Computed values

stannite copper cadmium germanium selenide, hafnium replacing cadmium, 1 out of 4 by DFT-PBEsol (remark: doubtful: the moment doesn't fit the electron count, so bands are partly filled on this k-mesh) -> net spin moment of the cell 0.501 μB, largest spin moment on one atom 0.088 μB